Q: What does SOGGA give for Rh2CoRu5Ni4 (space group Cm) (remark: doubtful: it includes the strain energy of another functional's geometry)?
A: The formation energy referenced to the Amm2 phases of RhCo3Ni2 and RhRu3Ni2 is 20.48 meV per atom.